Calculated properties

We ran r²SCAN+SOC on CuSrO<sub>2</sub>I (space group Cmcm, #63) and found that its energy separation of the spin-split valence bands is 0.00 meV, its VB spin-splitting coefficient α is 0.00 eV Å, its energy separation of the spin-split conduction bands is 0.00 meV and its spin-splitting strength α in the conduction band is 0.00 eV Å.
When Sn<sub>2</sub>CaS<sub>4</sub> (space group Pnma, #62) is calculated with r²SCAN+SOC, the energy separation of the spin-split valence bands is 0.00 meV, the VB spin-splitting coefficient α is 0.00 eV Å, the energy separation of the spin-split conduction bands is 0.00 meV and the spin-splitting strength α in the conduction band is 0.00 eV Å.
We ran r²SCAN+SOC on Cs<sub>2</sub>GeS<sub>4</sub> (space group C2/m, #12) and found that its energy separation of the spin-split valence bands is 0.00 meV, its VB spin-splitting coefficient α is 0.00 eV Å, its energy separation of the spin-split conduction bands is 0.00 meV and its spin-splitting strength α in the conduction band is 0.00 eV Å.
When tolovkite (IrSbS) (space group P2<sub>1</sub>3, #198) is calculated with r²SCAN+SOC, the energy separation of the spin-split valence bands is 240 meV and the energy separation of the spin-split conduction bands is 71 meV.
We ran r²SCAN+SOC on magnesium orthophosphate-III and found that its energy separation of the spin-split valence bands is 0.00 meV, its VB spin-splitting coefficient α is 0.00 eV Å, its energy separation of the spin-split conduction bands is 0.00 meV and its spin-splitting strength α in the conduction band is 0.00 eV Å.
We ran r²SCAN+SOC on Hf2ON2 (space group P1) and found that its energy separation of the spin-split valence bands is 49 meV, its energy separation of the spin-split conduction bands is 0.00 meV and its spin-splitting strength α in the conduction band is 0.07 eV Å.
When BiBaS<sub>2</sub>F (space group P4/nmm, #129) is calculated with r²SCAN+SOC, the energy separation of the spin-split valence bands is 0.00 meV, the VB spin-splitting coefficient α is 0.00 eV Å, the energy separation of the spin-split conduction bands is 0.00 meV and the spin-splitting strength α in the conduction band is 0.00 eV Å.
When ZrAg<sub>2</sub>CaF<sub>8</sub> (space group Pmmm, #47) is calculated with r²SCAN+SOC, the energy separation of the spin-split valence bands is 0.00 meV, the VB spin-splitting coefficient α is 0.00 eV Å, the energy separation of the spin-split conduction bands is 0.00 meV and the spin-splitting strength α in the conduction band is 0.00 eV Å.
When CsTlBeBr4 (space group P21/m) is calculated with r²SCAN+SOC, the energy separation of the spin-split valence bands is 0.00 meV, the VB spin-splitting coefficient α is 0.00 eV Å, the energy separation of the spin-split conduction bands is 0.00 meV and the spin-splitting strength α in the conduction band is 0.00 eV Å.
When RbCuMgCl6 (space group C2) is calculated with r²SCAN+SOC, the energy separation of the spin-split valence bands is 4 meV and the energy separation of the spin-split conduction bands is 7 meV.
We ran r²SCAN+SOC on Ta<sub>2</sub>Zn<sub>4</sub>O<sub>9</sub> (space group P-3c1, #165) and found that its energy separation of the spin-split valence bands is 0.00 meV, its VB spin-splitting coefficient α is 0.00 eV Å, its energy separation of the spin-split conduction bands is 0.00 meV and its spin-splitting strength α in the conduction band is 0.00 eV Å.
We ran r²SCAN+SOC on TaNb2O7F (space group Cmmm) and found that its energy separation of the spin-split valence bands is 0.00 meV, its VB spin-splitting coefficient α is 0.00 eV Å, its energy separation of the spin-split conduction bands is 0.00 meV and its spin-splitting strength α in the conduction band is 0.00 eV Å.